Task: estimate the r2SCAN meta-GGA result for SrPd(PO4)2 [C2/c] (at 600 K).
Answer: a-axis lattice thermal conductivity 1.4 W/m-K, lattice thermal conductivity along [010] 2.5 W/m-K and κ_lat (c axis) 1.7 W/m-K

Q: What does r2SCAN meta-GGA give for YCoB2 [Pnma] (at 600 K)?
A: The a-axis lattice thermal conductivity is 10 W/m-K, the lattice thermal conductivity along [010] is 12 W/m-K and the κ_lat (c axis) is 11 W/m-K.

Q: What does r2SCAN meta-GGA give for KY2CuS4 [Cmcm] (T = 600 K)?
A: The a-axis lattice thermal conductivity is 2.0 W/m-K, the lattice thermal conductivity along [010] is 1.2 W/m-K and the κ_lat (c axis) is 1.4 W/m-K.

Task: estimate the r2SCAN meta-GGA result for Sr2AgAuO4 [C2/m] (T = 600 K).
Answer: a-axis lattice thermal conductivity 3.6 W/m-K, lattice thermal conductivity along [010] 2.7 W/m-K and κ_lat (c axis) 2.4 W/m-K

Task: estimate the r2SCAN meta-GGA result for Tm3Au3Sb4 [I-43d] (T = 600 K).
Answer: lattice thermal conductivity κL 0.63 W/m-K, κ_lat without phonon-isotope scattering 0.63 W/m-K, lattice thermal conductivity including grain-boundary scattering (100 nm grains) 0.50 W/m-K, phonon thermal diffusivity Dph 0.36 mm²/s, isochoric heat capacity Cv 1.74 MJ/(m³ K) and anharmonic linewidth/frequency (heat-capacity-weighted, %) 3.9

Task: estimate the r2SCAN meta-GGA result for HfZr2Pd4Sb4 [I-42m] (T = 300 K).
Answer: lattice thermal conductivity κL 7.2 W/m-K, κ_lat without phonon-isotope scattering 7.3 W/m-K, lattice thermal conductivity including grain-boundary scattering (100 nm grains) 3.7 W/m-K, phonon thermal diffusivity Dph 4.1 mm²/s, isochoric heat capacity Cv 1.74 MJ/(m³ K) and anharmonic linewidth/frequency (heat-capacity-weighted, %) 0.57

Task: estimate the r2SCAN meta-GGA result for TlIn3S5 [C2/m] (at 300 K).
Answer: a-axis lattice thermal conductivity 0.48 W/m-K, lattice thermal conductivity along [010] 1.2 W/m-K and κ_lat (c axis) 0.62 W/m-K

Q: What does r2SCAN meta-GGA give for CaO [P63/mmc] (T = 600 K)?
A: The lattice thermal conductivity κL is 6.5 W/m-K, the κ_lat without phonon-isotope scattering is 6.6 W/m-K, the lattice thermal conductivity including grain-boundary scattering (100 nm grains) is 5.7 W/m-K, the phonon thermal diffusivity Dph is 2.3 mm²/s, the isochoric heat capacity Cv is 2.87 MJ/(m³ K) and the anharmonic linewidth/frequency (heat-capacity-weighted, %) is 4.0.

Q: What does r2SCAN meta-GGA give for NaSr3SbO6 [R-3c] (T = 300 K)?
A: The lattice thermal conductivity κL is 4.9 W/m-K, the κ_lat without phonon-isotope scattering is 4.9 W/m-K, the lattice thermal conductivity including grain-boundary scattering (100 nm grains) is 3.4 W/m-K, the phonon thermal diffusivity Dph is 2.1 mm²/s, the isochoric heat capacity Cv is 2.36 MJ/(m³ K) and the anharmonic linewidth/frequency (heat-capacity-weighted, %) is 1.9.

Q: What does r2SCAN meta-GGA give for Gd5Lu3O12 [I212121] (at 300 K)?
A: The a-axis lattice thermal conductivity is 10 W/m-K, the lattice thermal conductivity along [010] is 10 W/m-K and the κ_lat (c axis) is 9.9 W/m-K.

Q: What does r2SCAN meta-GGA give for weberite Pb2Sb2O7 [Ima2] (T = 600 K)?
A: The lattice thermal conductivity κL is 1.2 W/m-K, the κ_lat without phonon-isotope scattering is 1.2 W/m-K, the lattice thermal conductivity including grain-boundary scattering (100 nm grains) is 1.2 W/m-K, the phonon thermal diffusivity Dph is 0.44 mm²/s, the isochoric heat capacity Cv is 2.75 MJ/(m³ K) and the anharmonic linewidth/frequency (heat-capacity-weighted, %) is 7.1.

Task: estimate the r2SCAN meta-GGA result for La4N2S3 [C2/c] (at 600 K).
Answer: a-axis lattice thermal conductivity 0.96 W/m-K, lattice thermal conductivity along [010] 1.1 W/m-K and κ_lat (c axis) 1.0 W/m-K

Task: estimate the r2SCAN+rVV10 result for Sr3Al2As4 [C2/c] (T = 600 K).
Answer: lattice thermal conductivity κL 1.1 W/m-K, κ_lat without phonon-isotope scattering 1.1 W/m-K, lattice thermal conductivity including grain-boundary scattering (100 nm grains) 0.89 W/m-K, phonon thermal diffusivity Dph 0.70 mm²/s, isochoric heat capacity Cv 1.53 MJ/(m³ K) and anharmonic linewidth/frequency (heat-capacity-weighted, %) 3.1

Task: estimate the r2SCAN meta-GGA result for AlSnO3 [P-31m] (T = 600 K).
Answer: a-axis lattice thermal conductivity 11 W/m-K, lattice thermal conductivity along [010] 11 W/m-K and κ_lat (c axis) 7.0 W/m-K

Q: What does r2SCAN meta-GGA give for Li4Ca2MgSi2N6 [C2/m] (T = 600 K)?
A: The a-axis lattice thermal conductivity is 4.1 W/m-K, the lattice thermal conductivity along [010] is 3.6 W/m-K and the κ_lat (c axis) is 4.2 W/m-K.

Q: What does r2SCAN+U give for Al2CrO5 [C2/c] (at 300 K)?
A: The a-axis lattice thermal conductivity is 14 W/m-K, the lattice thermal conductivity along [010] is 14 W/m-K and the κ_lat (c axis) is 17 W/m-K.